We ran r2SCAN meta-GGA on RhCuAl₂ intermetallic (Fm3̄m) and found that its bulk elastic modulus is 173 GPa.
When TiNbWAl₅ intermetallic (P4/mmm) is calculated with GGA-PBEsol, the bulk elastic modulus is 138 GPa.
When ordered Ga₀.₅Al₀.₅As (R3̄m) is calculated with GGA-PBEsol, the bulk elastic modulus is 84 GPa.
We ran GGA-PBEsol on ordered Ga₀.₅Al₀.₅P (P3m1) (-2% uniaxial strain along [0001]) and found that its bulk elastic modulus is 90 GPa.
We ran EAM (force field) on TiPt₂ intermetallic (Cmmm) and found that its bulk elastic modulus is 200 GPa.
We ran GGA-PBEsol on MgGeN₂ (magnesium germanium nitride) (P3m1) and found that its bulk elastic modulus is 138 GPa.
When potassium beryllium antimonide (K₄BeSb₂) (R3̄m) is calculated with GGA-PBEsol, the bulk elastic modulus is 14 GPa.
We ran GGA-PBEsol on Ti₂Ag intermetallic (I4/mmm) and found that its bulk elastic modulus is 125 GPa.